Computed values

TM predicts that Mg2AlGaS5 (C2/m) (remark: doubtful: it includes the strain energy of another functional's geometry) has an E_mix (ref. Mg2Ga2S5 and Mg2Al2S5, both P-3m1) of 0.018 meV per atom.
revTPSS gives Mg4AlGa3S10 (Cm, monoclinic) (remark: doubtful: it includes the strain energy of another functional's geometry) an E_mix (ref. Mg2Ga2S5 and Mg2Al2S5, both P-3m1) of 0.103 meV per atom.